DFT results

Crystal, Space group, System, Theory, Result
Bi₃AsO₇, P-1, "biaxial ε_∥ = +0.5%, (001) plane", DFT-LDA, hole mass (harmonic mean over directions) 1.847 m_e
InGaAl₄As₆, C222, "+2.4% (001) biaxial strain, out-of-plane dimension fixed", DFT (PBEsol), "hole mass (harmonic mean over directions) 0.138 m_e; energy relative to the unstrained cell 12.20 meV/atom; mean in-plane stress, positive in tension 3.332 GPa"
Cs₄F₂ICl, P4/mnc, -, DFT-LDA, hole mass (harmonic mean over directions) 0.971 m_e
NbS₂Cl₂, C2/m, uniaxial strain ε = -2.4% along [001], DFT (PBE), hole mass (harmonic mean over directions) 2.128 m_e